Simulation summary

- TaRhP (Pnma, orthorhombic), r2SCAN-relaxed structure, b < a < c: HSE06 + Boltzmann transport with a constant relaxation time (remark: the same calculation in r2SCAN missed its lab check on Hall coefficients for a constant mean free path) ordinary weak-field Hall coefficient at 295 K (negative if electron-like) (field along a) -0.658 ×10⁻¹⁰ m³/C, ordinary weak-field Hall coefficient at 295 K (negative if electron-like) (field along b) -3.72 ×10⁻¹⁰ m³/C, ordinary weak-field Hall coefficient at 295 K (negative if electron-like) (field along c) -0.526 ×10⁻¹⁰ m³/C, ordinary weak-field Hall coefficient at 295 K (negative if electron-like) (averaged over directions) -1.64 ×10⁻¹⁰ m³/C
- SrPtGe3 (I4mm), r2SCAN structure: r2SCAN + Boltzmann transport with a constant relaxation time (remark: this method missed its lab check on Hall coefficients for a constant mean free path) ordinary weak-field Hall coefficient at 295 K (negative if electron-like) (field along a) 2.48 ×10⁻¹⁰ m³/C, ordinary weak-field Hall coefficient at 295 K (negative if electron-like) (field along c) 5.13 ×10⁻¹⁰ m³/C, ordinary weak-field Hall coefficient at 295 K (negative if electron-like) (averaged over directions) 3.36 ×10⁻¹⁰ m³/C
- NaTl (P63/mmc, hexagonal), at the r2SCAN equilibrium geometry: PBEsol + Boltzmann transport with a constant relaxation time (remark: the same calculation in r2SCAN missed its lab check on Hall coefficients for a constant mean free path; so anisotropic that a polycrystal's value can lie far from the mean) ordinary weak-field Hall coefficient at 295 K (negative if electron-like) (field along a) -51.9 ×10⁻¹⁰ m³/C, ordinary weak-field Hall coefficient at 295 K (negative if electron-like) (field along c) -11.1 ×10⁻¹⁰ m³/C, ordinary weak-field Hall coefficient at 295 K (negative if electron-like) (averaged over directions) -38.3 ×10⁻¹⁰ m³/C
- Lu6Ni2Ga (Immm, orthorhombic), crystal structure from r²SCAN, cell edges a, b, c in order of increasing length: PBEsol + Boltzmann transport with a constant mean free path (remark: the same calculation in r2SCAN missed its lab check; a component's sign depends on the scattering that is assumed) ordinary weak-field Hall coefficient at 295 K (negative if electron-like) (field along a) -3.21 ×10⁻¹⁰ m³/C, ordinary weak-field Hall coefficient at 295 K (negative if electron-like) (field along b) 11.2 ×10⁻¹⁰ m³/C, ordinary weak-field Hall coefficient at 295 K (negative if electron-like) (field along c) 1.11 ×10⁻¹⁰ m³/C, ordinary weak-field Hall coefficient at 295 K (negative if electron-like) (averaged over directions) 3.03 ×10⁻¹⁰ m³/C
- YBi2Cu2O4Se2 (I4/mmm), r2SCAN structure: HSE06 + Boltzmann transport with a constant mean free path (remark: the same calculation in r2SCAN missed its lab check; so anisotropic that a polycrystal's value can lie far from the mean; numerically unsure, as it hardly conducts in one direction) ordinary weak-field Hall coefficient at 295 K (negative if electron-like) (field along a) -0.898 ×10⁻¹⁰ m³/C, ordinary weak-field Hall coefficient at 295 K (negative if electron-like) (field along c) 9.92 ×10⁻¹⁰ m³/C, ordinary weak-field Hall coefficient at 295 K (negative if electron-like) (averaged over directions) 2.71 ×10⁻¹⁰ m³/C
- CrGa4 (Im-3m, cubic): r2SCAN + Boltzmann transport with electron-phonon scattering (remark: this method missed its lab check on Hall coefficients for a constant mean free path) ordinary weak-field Hall coefficient at 295 K (negative if electron-like) 35.5 ×10⁻¹⁰ m³/C, phonon-limited Hall mobility at 295 K 160 cm²/(V s)
- Hf5CuSb3 (P63/mcm, hexagonal), at the r2SCAN equilibrium geometry: PBEsol + Boltzmann transport with a constant relaxation time (remark: the same calculation in r2SCAN missed its lab check on Hall coefficients for a constant mean free path; so anisotropic that a polycrystal's value can lie far from the mean) ordinary weak-field Hall coefficient at 295 K (negative if electron-like) (field along a) 4.79 ×10⁻¹⁰ m³/C, ordinary weak-field Hall coefficient at 295 K (negative if electron-like) (field along c) -23.2 ×10⁻¹⁰ m³/C, ordinary weak-field Hall coefficient at 295 K (negative if electron-like) (averaged over directions) -4.53 ×10⁻¹⁰ m³/C
- SrPd5 (P6/mmm, hexagonal), at the r2SCAN equilibrium geometry: PBEsol + Boltzmann transport with a constant relaxation time (remark: the same calculation in r2SCAN missed its lab check on Hall coefficients for a constant mean free path; the mean Hall coefficient's sign depends on the scattering that is assumed) ordinary weak-field Hall coefficient at 295 K (negative if electron-like) (field along a) -0.626 ×10⁻¹⁰ m³/C, ordinary weak-field Hall coefficient at 295 K (negative if electron-like) (field along c) 0.573 ×10⁻¹⁰ m³/C, ordinary weak-field Hall coefficient at 295 K (negative if electron-like) (averaged over directions) -0.226 ×10⁻¹⁰ m³/C
- TaIrTe4 (Pmn21, orthorhombic), crystal structure from r²SCAN, cell edges a, b, c in order of increasing length: HSE06 + Boltzmann transport with a constant mean free path (remark: the same calculation in r2SCAN missed its lab check; without dispersion, so weakly bound layers or chains may lie too far apart; its Fermi surface is small, so slight doping could change this greatly; this method found a gap on its coarse mesh, which may be false; a component's sign depends on the scattering that is assumed; so anisotropic that a polycrystal's value can lie far from the mean; numerically unsure, as it hardly conducts in one direction) ordinary weak-field Hall coefficient at 295 K (negative if electron-like) (field along a) 458 ×10⁻¹⁰ m³/C, ordinary weak-field Hall coefficient at 295 K (negative if electron-like) (field along b) 190 ×10⁻¹⁰ m³/C, ordinary weak-field Hall coefficient at 295 K (negative if electron-like) (field along c) 398 ×10⁻¹⁰ m³/C, ordinary weak-field Hall coefficient at 295 K (negative if electron-like) (averaged over directions) 349 ×10⁻¹⁰ m³/C
- BaNi2Si2 (Cmcm), r2SCAN structure, axes b < a < c: r2SCAN + Boltzmann transport with a constant relaxation time (remark: this method missed its lab check on Hall coefficients for a constant mean free path; the mean Hall coefficient's sign depends on the scattering that is assumed) ordinary weak-field Hall coefficient at 295 K (negative if electron-like) (field along a) 0.577 ×10⁻¹⁰ m³/C, ordinary weak-field Hall coefficient at 295 K (negative if electron-like) (field along b) 6.74 ×10⁻¹⁰ m³/C, ordinary weak-field Hall coefficient at 295 K (negative if electron-like) (field along c) -4.34 ×10⁻¹⁰ m³/C, ordinary weak-field Hall coefficient at 295 K (negative if electron-like) (averaged over directions) 0.990 ×10⁻¹⁰ m³/C
- 9R Li, at the r2SCAN equilibrium geometry: PBEsol + Boltzmann transport with a constant mean free path (remark: the same calculation in r2SCAN missed its lab check) ordinary weak-field Hall coefficient at 295 K (negative if electron-like) (field along a) -1.13 ×10⁻¹⁰ m³/C, ordinary weak-field Hall coefficient at 295 K (negative if electron-like) (field along c) -0.808 ×10⁻¹⁰ m³/C, ordinary weak-field Hall coefficient at 295 K (negative if electron-like) (averaged over directions) -1.02 ×10⁻¹⁰ m³/C
- ScCuSi (Pnma, orthorhombic), r2SCAN-relaxed structure, b < a < c: LAK + Boltzmann transport with a constant mean free path (remark: the same calculation in r2SCAN missed its lab check) ordinary weak-field Hall coefficient at 295 K (negative if electron-like) (field along a) 4.82 ×10⁻¹⁰ m³/C, ordinary weak-field Hall coefficient at 295 K (negative if electron-like) (field along b) -2.00 ×10⁻¹⁰ m³/C, ordinary weak-field Hall coefficient at 295 K (negative if electron-like) (field along c) 14.8 ×10⁻¹⁰ m³/C, ordinary weak-field Hall coefficient at 295 K (negative if electron-like) (averaged over directions) 5.89 ×10⁻¹⁰ m³/C
- AuCu3-type YIn3, at the r2SCAN equilibrium geometry: HSE06 + Boltzmann transport with a constant mean free path (remark: the same calculation in r2SCAN missed its lab check) ordinary weak-field Hall coefficient at 295 K (negative if electron-like) -0.967 ×10⁻¹⁰ m³/C
- Ca2Ag7 (Cmcm), r2SCAN structure, axes b < a < c: r2SCAN + spin-orbit coupling + Boltzmann transport with a constant relaxation time (remark: the same calculation in r2SCAN missed its lab check on Hall coefficients for a constant mean free path) ordinary weak-field Hall coefficient at 295 K (negative if electron-like) (field along a) 2.99 ×10⁻¹⁰ m³/C, ordinary weak-field Hall coefficient at 295 K (negative if electron-like) (field along b) 1.13 ×10⁻¹⁰ m³/C, ordinary weak-field Hall coefficient at 295 K (negative if electron-like) (field along c) 4.67 ×10⁻¹⁰ m³/C, ordinary weak-field Hall coefficient at 295 K (negative if electron-like) (averaged over directions) 2.93 ×10⁻¹⁰ m³/C
- fluorite-type PtGa2 (Fm-3m, cubic), at the r2SCAN equilibrium geometry: PBEsol + Boltzmann transport with a constant relaxation time (remark: the same calculation in r2SCAN missed its lab check on Hall coefficients for a constant mean free path) ordinary weak-field Hall coefficient at 295 K (negative if electron-like) 1.28 ×10⁻¹⁰ m³/C
- PdBi (P63/mmc), r2SCAN structure: HSE06 + Boltzmann transport with a constant relaxation time (remark: the same calculation in r2SCAN missed its lab check on Hall coefficients for a constant mean free path) ordinary weak-field Hall coefficient at 295 K (negative if electron-like) (field along a) -0.879 ×10⁻¹⁰ m³/C, ordinary weak-field Hall coefficient at 295 K (negative if electron-like) (field along c) -1.49 ×10⁻¹⁰ m³/C, ordinary weak-field Hall coefficient at 295 K (negative if electron-like) (averaged over directions) -1.08 ×10⁻¹⁰ m³/C